1. amorphous InGaZnO$_4$ cooled from the melt at 3 K/ps, O vacancy holding one H (charge 0; as H on metal; the missing O was bonded to 1 In, 1 Ga and 1 Zn; nearest metals Zn at 1.7 Å, In at 2.0 Å, Ga at 2.4 Å, Ga at 3.4 Å and Ga at 3.6 Å): HSE06 (remark: not checked against measurements; a learned potential made the glass) excess energy over the mean of the next higher and next lower charge states (positive means never the ground state) 0.82 eV